First-principles data

[MS1] Zn2SrBaO4 (Amm2) (remark: doubtful): hole mass (harmonic mean over directions) = 1.342 m_e
[r2SCAN] Ag2KCs3As2 (Pm): shear modulus (Hill average) = 7.43 GPa, Young's modulus (Hill average) = 19.69 GPa, Poisson's ratio (Hill average) = 0.325, longitudinal speed of sound in a polycrystal = 2.468 km/s, transverse speed of sound in a polycrystal = 1.256 km/s, elastic Debye temperature = 127.6 K
[MACE-MPA-0 (machine-learned potential)] Mg2NiTe3 (P6322) (remark: not the ground state): volume = 24 Å³/atom
[PBEsol] AlGaIn4N6 (R3), neutral indium vacancy (site 2 of 2), 24-site supercell: net spin moment of the cell = 2.999 μB, largest spin moment on one atom = 0.522 μB
[PBEsol] In4Ag15Sb (P4/mmm), neutral silver vacancy (site 4 of 6), 40-atom supercell, referenced to the pure elements: formation energy = 0.8 eV
[AM05] Ca2Ta2O7 (calcium pyrotantalate) (C2/m): calculated smallest direct gap = 4.696 eV
[PBEsol] MnCs2Br6 (Fm-3m): formation energy = -1.3 eV/atom
[HSE06] (100)-oriented Al3In2N5 surface (C2), 7.3 Å thin film: electron affinity = 3.0 eV
[HSE06] (001)-oriented Ir5Sc6Mg surface (Immm), 13.7 Å thin film: calculated band gap = 0.0 eV
[HSE06] (100)-oriented ZnSeF surface (C2), 6.8 Å thin film: mean distance to the nearest neighbour = 2.070 Å, distance between the film's outermost nuclei = 3.873 Å, shortest distance between two atoms = 1.914 Å
[PBEsol] La6SnP2Se3 (P-1), Cl substituting for Se (site 1 of 2), 1 in 9: substitution energy = 0.3 eV
[BEEF-vdW] GaZr4GeC2 (P-6m2), neutral zirconium interstitial, 32-site supercell: density of states within about 0.4 eV of the Fermi level = 0.407 states/eV per atom
[ωB97X] Lu2Ba2O5 (P4/mmm), zirconium substitutional on lutetium, 1-in-8 replacement (remark: doubtful): calculated widest gap near the Fermi level = 4.777 eV
[r2SCAN] (10-10)-oriented Pt5Co surface (P-62m), 8.2 Å thin film (remark: doubtful): density of states within about 0.2 eV of the Fermi level = 0.873 states/eV per atom, spin polarisation near the Fermi level = -44.60 %
[r2SCAN] In3ZnSc12 (P4/mmm), tin substitutional on indium (site 2 of 2), 1-in-6 replacement: substitution energy = -0.5 eV
[HISS] (100)-oriented AlPt5 surface (C2/m), 17.2 Å thin film (remark: doubtful: it includes the strain energy of another functional's geometry): surface energy = 1.7 J/m2
[HSE06] CsCl-type ruthenium aluminide, cadmium substitutional on ruthenium, 1-in-16 replacement: substitution energy = 0.4 eV
[MACE-MPA-0 (machine-learned potential)] Zr4MgN5 (I4/m): shear modulus (Hill average) = 131.7 GPa, Young's modulus (Hill average) = 328.2 GPa, elastic constant C11 = 399.0 GPa, elastic constant C12 = 126.7 GPa, elastic constant C13 = 118.6 GPa, elastic constant C33 = 409.5 GPa
[PET-OMAD-S (machine-learned potential)] AgInTe2 (I-42d), Pt substituting for In, 1 in 8: substitution energy = 1.6 eV
[r2SCAN] AgAl7 (R-3m), neutral H interstitial, 32-atom cell: density of states within about 0.4 eV of the Fermi level = 0.316 states/eV per atom
[SevenNet-0 (machine-learned potential)] RuZrBa2O6 (I4/mmm), nitrogen substitutional on oxygen, 1-in-18 replacement: substitution energy = 3.6 eV
[r2SCAN] L12 LaSn3 (Pm-3m), neutral Sn interstitial, 32-atom cell, Sn-rich (remark: doubtful: it includes the strain energy of another functional's geometry): formation energy = 2.2 eV
[r2SCAN] (001)-oriented UNa4O5 surface (I4/m), 4.6 Å thin film: calculated band gap = 2.5 eV
[PET-OMAD-S (machine-learned potential)] AlNi4La2P3 (P-4m2), neutral lanthanum vacancy, 30-atom supercell, referenced to the pure elements: formation energy = 4.1 eV